DFT results

LaCo$_3$Al$_3$ (space group P4/nmm), compare: mixture
functional: LDA against the same mixture relaxed again
LDA decomposition energy (compound minus competing-phase mixture): 45 meV per atom

Li$_{12}$Hg$_5$CdSi$_6$O$_{24}$ (space group Pm)
functional: r2SCAN
shear modulus G: 42 GPa
tensile modulus: 108 GPa

PbO$_2$ (space group P4/nmm)
functional: r2SCAN
calculated density: 7.35 g/cm3
energy relative to the most stable decomposition products: 492 meV per atom
atomization energy per atom: 3.30 eV atom⁻¹
experiment: PbO2 (P42/mnm): cohesive energy 3.34 eV per atom (heats of formation); PbO2 (plattnerite, P42/mnm): density 9.63 g/cm³ (calculated from X-ray cell)

sphalerite-type CdTe
functional: r²SCAN+rVV10, without spin-orbit coupling, over all directions
effective mass of electrons: 0.10 m₀
experiment: electron mass 0.1 m_e (298 K)

Ba$_5$Bi$_2$O$_2$ (space group P4/mmm)
functional: r²SCAN+rVV10
cell volume per atom: 33.9 A^3/atom

Mg$_8$HfSi$_7$F$_{48}$ (space group R$\bar{3}$)
functional: r2SCAN
enthalpy of formation: -3.66 eV atom⁻¹

AgZn$_2$InSe$_4$ (space group I$\bar{4}$2m)
functional: HSE06
net magnetic moment μ: 0.00 μB per atom

Sr$_3$Ca$_3$CuNi$_4$O$_{15}$ (space group R3)
functional: r2SCAN
remark: the magnetic order is undecided
largest local moment: 1.89 μ_B
magnetisation μ$_{0M}$: 0.00 T
magnetic energy difference ΔE = E$_{other}$ − E$_{FM}$ (lowest-energy other order): -5 meV per magnetic atom